MoAg40Au15 intermetallic in No. 1 was studied in DFT-r2SCAN, where its shear modulus equals 31 GPa and its E-modulus equals 86 GPa.
Within DFT-r2SCAN, LiMgPtAl intermetallic in No. 129 is found to have a V/N of 15 A^3/atom.
Within DFT-HSE06, indium oxyhydroxide (InO(OH)) in No. 31 is found to have a ΔHf of -1.4 eV per atom.
Within DD-RSH-CAM with spin-orbit coupling, TlPO3 in P-421c is found to have a calculated E_gap of 5.6 eV.
ordered Zr0.75Ti0.25N in No. 166 was studied in DFT-r2SCAN, where its surface energy γ of the lowest-energy face in its most stable termination at the nitrogen-rich limit equals 1.45 J/m2.
Within rev-vdW-DF2, a SbTe2(01-11) slab in No. 164 is found to have a surface energy of 0.3 J/m2.
Within DD-RSH-CAM, as a correction to r²SCAN+rVV10, a rock-salt quicklime(100) slab is found to have a depth of the valence band maximum below the vacuum level from DD-RSH-CAM of 5.88 eV and a DD-RSH-CAM electron affinity of -1.19 eV. As measured, CaO (Fm-3m) has an electron affinity of 0.8 eV (approximate).
Within r²SCAN+rVV10, Rb3Br2Cl in P4/mmm is found to have a calculated E_gap of 5.0 eV.